Simulation summary

1. triclinic Rh(SO4)F (space group P-1, triclinic): r2SCAN + spin-orbit coupling (remark: The undoped crystal's own electrons and holes change the coefficient by 10 μV/K or more up to 10¹⁸ per cm³ at 900 K, and the second set's often at heavier doping and lower temperature too. Those values hang on the gap, and on giving electrons and holes the same relaxation time. r2SCAN usually makes a gap too narrow. HSE06 gives these bands a gap of 3.23 eV) intrinsic carrier concentration at 900 K 8e+16 cm⁻³
2. tetragonal strontium gallium oxide Sr3Ga2O6 (space group I4/mmm, tetragonal): r2SCAN + spin-orbit coupling intrinsic carrier concentration at 900 K 1.3e+15 cm⁻³
3. monoclinic barium copper tin sulfide BaCu2SnS4 (space group C2, monoclinic): r2SCAN + spin-orbit coupling (remark: The undoped crystal's own electrons and holes change the coefficient by 10 μV/K or more up to 10¹⁸ per cm³ at 900 K, and the second set's often at heavier doping and lower temperature too. Those values hang on the gap, and on giving electrons and holes the same relaxation time. r2SCAN usually makes a gap too narrow. HSE06 gives these bands a gap of 2.13 eV) intrinsic carrier concentration at 900 K 8e+16 cm⁻³
4. cubic strontium palladium oxide SrPd3O4 (space group Pm-3n, cubic): r2SCAN + spin-orbit coupling (remark: The undoped crystal's own electrons and holes change the coefficient by 10 μV/K or more up to 10²⁰ per cm³ at 300 K, up to 10²¹ at 600 K and up to 10²¹ at 900 K, and the second set's often at heavier doping and lower temperature too. Those values, of which some even have their sign reversed, hang on the overlap, and on giving electrons and holes the same relaxation time. r2SCAN can close a real gap) intrinsic carrier concentration at room temperature 1.9e+20 cm⁻³, intrinsic carrier concentration at 600 K 3.9e+20 cm⁻³, intrinsic carrier concentration at 900 K 6.2e+20 cm⁻³
5. TiSb2 (space group I4/mcm): r2SCAN + spin-orbit coupling (remark: The undoped crystal's own electrons and holes change the coefficient by 10 μV/K or more up to 10²¹ per cm³ at 300 K, up to 10²¹ at 600 K and up to 10²¹ at 900 K, and the second set's often at heavier doping and lower temperature too. Those values, of which some even have their sign reversed, hang on the overlap, and on giving electrons and holes the same relaxation time. HSE06 gives these bands no gap) intrinsic carrier concentration at room temperature 3.5e+20 cm⁻³, intrinsic carrier concentration at 600 K 4.7e+20 cm⁻³, intrinsic carrier concentration at 900 K 6.7e+20 cm⁻³
6. ThPSe (space group P4/nmm): r2SCAN + spin-orbit coupling (remark: The undoped crystal's own electrons and holes change the coefficient by 10 μV/K or more up to 10²⁰ per cm³ at 300 K, up to 10²¹ at 600 K and up to 10²¹ at 900 K, and the second set's often at heavier doping and lower temperature too. Those values hang on the overlap, and on giving electrons and holes the same relaxation time. r2SCAN can close a real gap) intrinsic carrier concentration at room temperature 3.2e+21 cm⁻³, intrinsic carrier concentration at 600 K 3.2e+21 cm⁻³, intrinsic carrier concentration at 900 K 3.3e+21 cm⁻³
7. Cu2ZrSe3 (space group C2/m): HSE06 + spin-orbit coupling intrinsic carrier concentration at 600 K 3.4e+15 cm⁻³, intrinsic carrier concentration at 900 K 2e+17 cm⁻³
8. trigonal W2MoTe4Se2 (space group P3m1, trigonal): r2SCAN + spin-orbit coupling (remark: The undoped crystal's own electrons and holes change the coefficient by 10 μV/K or more up to 10¹⁸ per cm³ at 300 K, up to 10¹⁹ at 600 K and up to 10²⁰ at 900 K, and the second set's often at heavier doping and lower temperature too. Those values, of which some even have their sign reversed, hang on the gap, and on giving electrons and holes the same relaxation time. r2SCAN usually makes a gap too narrow. HSE06 gives these bands a gap of 0.38 eV) intrinsic carrier concentration at room temperature 3.3e+17 cm⁻³, intrinsic carrier concentration at 600 K 5.8e+18 cm⁻³, intrinsic carrier concentration at 900 K 2e+19 cm⁻³